Simulation summary

| Crystal | Symmetry | Case | Theory | Remark | net magnetization [μB/atom] |
|---|---|---|---|---|---|
| Cs2PuO2Cl4 | C2/m | - | PBEsol+SOC | - | 0.18 |
| FMnO3Sr2 (100) | P4/nmm | 5.7 Å film | r²SCAN | not the ground state | 0.57 |
| sodium copper fluoride (NaCuF3) | Pnma | (001) surface plane, 10.7 Å film | PBEsol+U | doubtful: the run may have ended in a false, metastable or unconverged electronic or spin state | 0.00 |
| cobalt aluminum fluoride (CoAlF6) | R-3 | (10-10) surface plane, 7.2 Å film | LDA | - | 0.50 |
| CrRh3 intermetallic | P6_3/mmc | (0001) surface plane, 8.4 Å film | PBEsol+SOC | doubtful | 0.39 |
| francium ruthenium fluoride (FrRuF6) | R-3m | (11-20) surface plane, 8.1 Å film | GGA-PBEsol | - | 0.38 |
| vanadium cobalt nickel silicide (V2CoNi2Si4) | P3m1 | - | r²SCAN | - | 0.17 |
| FMnRaSb (101) | P4/nmm | 8.2 Å film | r²SCAN | not the ground state | 1.23 |
| cobalt gallium germanide (CoGaGe) | P4/nmm | (001) surface plane, 10.9 Å film | r²SCAN | - | 0.22 |
| Sc4Ru3Fe intermetallic | I4/mmm | (100) surface plane, 8.9 Å film | HSE | - | 0.49 |
| MgCoO3 | R-3 | (0001) surface, 9.0 Å film | HISS | - | 0.20 |
| Ba2CoCu2O2S2 | I4/mmm | - | GGA-PBEsol | - | 0.21 |
| CrS5SeTa2 | Cm | - | HSE06+D3(BJ) | - | 0.22 |
| corundum-type O3V2 | R-3c | - | OFR2 | - | 0.80 |
| MnCo4Ni8 intermetallic | C2/m | (100) surface plane, 3.9 Å film | HSE | - | 1.51 |
| double perovskite Ca2O6OsSc (010) | - | 8.4 Å film | HSE | not the ground state | 0.30 |
| Mg2RuIrZn2 intermetallic | Pm | - | GGA-PBEsol | - | 0.07 |
| CFe2Sc2Sn2 (010) | C2/m | 6.7 Å film | HSE | - | 0.67 |
| Zr2TaFe intermetallic | P4mm | (110) surface plane, 6.6 Å film | GGA-PBEsol | - | 0.00 |
| lanthanum molybdenum oxide (LaMoO4) | C2/c | - | HSE | - | 0.17 |
| W2Mo2Co | Cm | (010) surface, 4.7 Å film | HISS | - | 0.39 |
| MnAgAl2 intermetallic | P4/mmm | - | HSE | - | 0.83 |
| Y2Pt4InAl intermetallic | - | (10-10)-oriented film, about 8 Å thick, with Co for the outermost Pt | MS0 | - | 0.48 |
| Rh2CoCu2Al5 intermetallic | Amm2 | (010) surface plane, 8.3 Å film | EV93 | - | 0.02 |
| Cu3GeO4 (110) | Pmn2_1 | 8.3 Å film | r²SCAN | - | 0.12 |
| La2ScTiO6 | P21/c | (010) surface, 11.3 Å film | r²SCAN | - | 0.10 |
| Ti4V2Co5Ir intermetallic | Cm | - | GGA-PBEsol | - | 0.60 |
| tantalum manganese germanide (TaMn2Ge) | Fm-3m | (110) surface plane, 4.2 Å film | r²SCAN+rVV10 | - | 1.28 |
| Fe5Co3Pt2 intermetallic | P4/mmm | - | GGA-PBEsol | - | 1.99 |
| YCo2Zn intermetallic | R3m | (11-20) surface plane, 6.0 Å film | r²SCAN | - | 0.65 |
| MnFePd3Ni3 | P4mm | - | r²SCAN | - | 1.27 |
| lanthanum iridium rhodium oxide (La6IrRhO14) | C2/m | - | r²SCAN | - | 0.18 |